Co3Ag2Al (C2/m), (100) surface, 4.1 Å film / WC / N(E) within ~0.2 eV of EF: 1.326 states/eV per atom / DOS spin polarization near EF: -73.47 % / max. atomic spin moment ms: 1.712 Bohr magnetons
tetragonal Cd4FeOSe4 (I-4) / DFT-PBEsol / N(E) within ~0.2 eV of EF: 0.451 states/eV per atom / DOS spin polarization near EF: -98.29 % / shear modulus (VRH average): 15.41 GPa / polycrystalline Young's modulus (Hill): 42.67 GPa / elastic modulus C11: 77.43 GPa / elastic modulus C12: 49.89 GPa
Ir5Rh4 (I4/mmm), (100) surface, 8.1 Å film / hybrid DFT (HSE06) (remark: doubtful) / N(E) within ~0.2 eV of EF: 0.840 states/eV per atom
tetragonal yttrium platinum sulfide Y5PtS4 (I4/mmm) / r2SCAN+SOC / N(E) within ~0.2 eV of EF: 0.462 states/eV per atom
tetragonal intermetallic HfZrNb2Sn2 (I4mm) / r2SCAN+SOC / N(E) within ~0.2 eV of EF: 0.497 states/eV per atom
HfGe2 (Cmcm), (110) surface, 14.7 Å film / HLE17 / N(E) within ~0.2 eV of EF: 0.270 states/eV per atom
YPdGa2 (Cmcm), (010) surface, 10.0 Å film / r2SCAN+D3(BJ) / N(E) within ~0.2 eV of EF: 0.457 states/eV per atom
TiNb2Si6 (C222), (001) surface, 19.7 Å film / hybrid DFT (HSE06) / N(E) within ~0.2 eV of EF: 0.400 states/eV per atom
monoclinic intermetallic Co2Pt5Ni3 (C2/m), (100) slab, film thickness 12.2 Å / DFT-PBEsol / N(E) within ~0.2 eV of EF: 1.370 states/eV per atom / DOS spin polarization near EF: -59.35 % / max. atomic spin moment ms: 2.028 Bohr magnetons
monoclinic iron aluminum silicide Fe8Al2Si (C2/m), (001) slab, film thickness 10.6 Å / DFT-PBEsol / N(E) within ~0.2 eV of EF: 1.036 states/eV per atom / DOS spin polarization near EF: -2.12 % / max. atomic spin moment ms: 2.528 Bohr magnetons
intermetallic Co3Pt2Al, film, in (110) orientation,, approximately 8 Å in thickness, {110}-oriented with respect to the parent tetragonal axes / DFT-PBEsol / N(E) within ~0.2 eV of EF: 1.343 states/eV per atom / DOS spin polarization near EF: -56.87 % / max. atomic spin moment ms: 2.037 Bohr magnetons
tetragonal intermetallic Hf2Au3 (I4/mmm) / DFT (r2SCAN) / N(E) within ~0.2 eV of EF: 0.634 states/eV per atom
trigonal intermetallic La2Pd6Sn (P-3m1), (10-11) slab, film thickness 3.9 Å / mBEEF / N(E) within ~0.2 eV of EF: 0.395 states/eV per atom
orthorhombic intermetallic La2NiSn4 (Amm2), (110) slab, film thickness 8.0 Å / DFT (r2SCAN) / N(E) within ~0.2 eV of EF: 0.629 states/eV per atom
monoclinic intermetallic Co2Pt3Ni4 (C2/m), (001) slab, film thickness 11.1 Å / DFT-PBEsol / N(E) within ~0.2 eV of EF: 1.184 states/eV per atom / DOS spin polarization near EF: -58.80 % / max. atomic spin moment ms: 1.902 Bohr magnetons
trigonal intermetallic V2Mo3Cr4 (P-3m1), (10-10) slab, film thickness 7.3 Å / DFT-PBEsol / N(E) within ~0.2 eV of EF: 0.999 states/eV per atom
VPt8 (I4/mmm), (110) surface, 17.6 Å film / r2SCAN+D3(BJ)-ATM+SOC / N(E) within ~0.2 eV of EF: 1.032 states/eV per atom
orthorhombic intermetallic ScZrGa4 (Imm2), (010) slab, film thickness 9.8 Å / r2SCAN+SOC / N(E) within ~0.2 eV of EF: 0.410 states/eV per atom
Fe8Zn (I4/mmm), (110) surface, 11.9 Å film / hybrid DFT (HSE06) / N(E) within ~0.2 eV of EF: 0.422 states/eV per atom / DOS spin polarization near EF: -35.50 % / max. atomic spin moment ms: 3.219 Bohr magnetons
rhombohedral intermetallic CoPt2Cu2 (R-3m), (10-11) slab, film thickness 6.9 Å / DFT (r2SCAN) / N(E) within ~0.2 eV of EF: 0.668 states/eV per atom / DOS spin polarization near EF: -39.57 % / max. atomic spin moment ms: 2.193 Bohr magnetons
orthorhombic intermetallic YPd6Zn5 (Cmmm), (010) slab, film thickness 12.3 Å / DFT (r2SCAN) / N(E) within ~0.2 eV of EF: 0.407 states/eV per atom
trigonal Zr4Sb2AsP (P-3m1) / SOGGA / N(E) within ~0.2 eV of EF: 0.243 states/eV per atom
orthorhombic intermetallic Ni4Al (Imma), (001) slab, film thickness 5.9 Å / DFT-PBEsol / N(E) within ~0.2 eV of EF: 1.242 states/eV per atom / DOS spin polarization near EF: -45.90 % / max. atomic spin moment ms: 0.340 Bohr magnetons
hexagonal intermetallic RhZn2Ga (P63/mmc), (11-20) slab, film thickness 10.4 Å / DFT (r2SCAN) / N(E) within ~0.2 eV of EF: 0.397 states/eV per atom